First-principles data

band alignment in G0W0 (on r2SCAN's bands) run on PbGe4O10 in Pnnm, no. 58, (102)-oriented surface (remark: about 0.4 eV less on a face of like energy) finished: ionisation energy by G0W0 = 9.38 eV, electron affinity by G0W0 = 6.64 eV
r2SCAN meta-GGA run on TiCuAg2 in Pmmn, no. 59 finished: largest atomic moment = 0.69 μB, magnetisation = 0.00 T, size of the spin polarisation at Fermi level = 0.00 %, lead of parallel spins over the best other order = -32 meV per magnetic atom
r2SCAN+rVV10 run on Sr2Ca2Ge2S3 in R-3m, no. 166 finished: density = 3.66 g/cm³, energy above competing phases = 29 meV/atom, cohesive energy = 4.68 eV/atom
DFT (PBEsol) run on PdPt4Au in C2/m, no. 12, (001)-oriented surface finished: work function = 5.06 eV